First-principles data

Q: What does DFT (r2SCAN) give for substitutional rhenium on an titanium site in a-TiN (averaged over the different sites) (remark: not checked against measurements; a learned potential made the glass; sites were chosen for an easy hop of the host's atom)?
A: The defect-pair binding energy with a neighbouring V_Ti (positive: attractive, negative: repulsive) is -0.01 eV, the E_m (hop into adjacent Ti vacancy) is 1.51 eV and the difference in vacancy-mediated diffusion activation energy from Ti self-diffusion, taken as barrier difference less vacancy binding energy is 0.37 eV.